Calculated properties

crystal & symmetry & case & functional & result \\
\hline
SrRh2Sb2 & I4/mmm & (001) surface & r2SCAN+rVV10 & electron work function 2.18 eV \\
Au$_2$LaBaGe$_2$(0001) & P$\bar{3}$m1 & - & DFT (PBE) & electron work function 1.59 eV \\
Cs2KInCl6:Mo³⁺ & - & - & our DFT code and PySCF (periodic CASCI) & E(²E) 1.205 eV; ⁴T_2 absorption energy 2.621 eV; ⁴T_2 Stokes shift 0.626 eV; emission energy 1.205 eV \\
LaBSe3 & P21/c & - & r2SCAN+rVV10 & magnetic moment per atom 0.00 μB/atom \\
ZrNCl (zirconium nitride chloride) & P$\bar{3}$m1 & - & r2SCAN+D4 & theoretical density 3.91 g/cm³; decomposition energy (negative if stable) 293 meV/atom \\
Th2PtGe2As & Imm2 & - & r2SCAN+rVV10 & magnetic moment per atom 0.00 μB/atom \\
Si: the Si(001) surface with 1 B, 1 Ge and 1 Si added, structure 385897 & - & - & our DFT code (PBEsol) & energy difference ΔE with respect to the starting configuration -0.39 eV \\
sodium-doped SnSe with a dopant concentration of 10^18.8 cm⁻³, grown at 400 °C and anion share 1 & - & - & HSE (33% exact exchange) & acceptor energy level 0.00300 eV \\
PtLa(211) & Pm$\bar{3}$m & - & r2SCAN+rVV10 & electron work function 2.83 eV \\
NiSrSi & Pnma & - & DFT (r2SCAN) & E$_{form}$ -0.54 eV/atom \\
LaIrGaSn2 & P4/nmm & - & BEEF-vdW & E$_{form}$ -0.52 eV/atom \\
Lu$_2$PoO$_2$ & I4/mmm & - & hybrid DFT (HSE06) & computed direct band gap 2.22 eV \\
Ru$_2$YSi$_2$ & I4/mmm & - & DFT (PBE) & theoretical density 6.89 g/cm³; decomposition energy (negative if stable) -152 meV/atom; atomization energy per atom 6.26 eV/atom; density of states at the Fermi level 0.48 per eV per atom \\
erbium iridium boride ErIr4B4 & P42/nmc, tetragonal & - & DFT (r2SCAN) & atomic volume 11.8 Å³/atom \\
IrCu8 & P-31m & - & DFT (r2SCAN) & theoretical density 10.90 g/cm³; atomization energy per atom 4.21 eV/atom; density of states at the Fermi level 0.44 per eV per atom \\
Al2O3: α-Al2O3 with 1 Mg and 2 H added, and 1 Al removed, in charge state +1, structure c3e063 & - & - & our DFT code (PBEsol) & energy difference ΔE with respect to the starting configuration -1.01 eV \\